First-principles data

[r2SCAN+rVV10] AgSO4·H2O (space group P-1): highest phonon frequency ω_max = 3392 cm⁻¹, highest zone-center longitudinal optical phonon frequency = 3392 cm⁻¹, phonon band centre = 728 cm⁻¹, first-moment Debye temperature = 1398 K, max. phononic bandgap width = 1627 cm⁻¹, energy of zero-point lattice vibrations = 135.5 meV per atom